Simulation summary

Calculations on the (110) surface of RhPdNiAl in F-43m (4.2 Å film) with TM yield a work function of 4.9 eV.

With HSEsol, we obtain for a slab cut parallel to the (10-10) plane of CaMgAu2 (film thickness ~9 Å, plane indexed on the ordered lattice) a work function of 3.2 eV.

With hybrid DFT (HSE06), we obtain for the SrMg2PtGe(100) surface in I4mm (4.4 Å thick layer) a work function of 2.6 eV.

With DFT (PBEsol), we obtain for the HfPdSi(001) surface in Pnma (15.1 Å thick layer) a work function of 3.9 eV.

With DFT-LDA, we obtain for the (100) surface of YRh2GaSi in P4/nmm (8.1 Å film) a work function of 4.3 eV.

With optB86b-vdW, we obtain for a slab cut parallel to the (10-10) plane of Mg6La2Ge3 (film thickness ~7 Å, plane indexed on the ordered lattice) a work function of 3.9 eV.

With r2SCAN+SOC, we obtain for the Y4ScCu5(101) surface in P4/mmm (13.3 Å thick layer) a work function of 3.4 eV.

With HISS, we obtain for the YRhGe(110) surface in Pnma (7.2 Å thick layer) a work function of 3.7 eV.

With DFT (r2SCAN), we obtain for the (10-10) surface of CuAuO2 in P63/mmc (12.9 Å film) a work function of 5.9 eV.

With DFT (r2SCAN), we obtain for a slab cut parallel to the (100) plane of HfAu4Ga (~7 Å thick ({110} of the parent tetragonal lattice)) a work function of 4.7 eV.

Calculations on a slab cut parallel to the (110) plane of HfCu2In (approximately 9 Å thick, with Au on the outermost Cu sites) with DFT (PBEsol) yield a work function of 4.8 eV.

With hybrid DFT (HSE06), we obtain for the PdNi2InSb(11-20) surface in P3m1 (8.4 Å thick layer) a work function of 4.7 eV.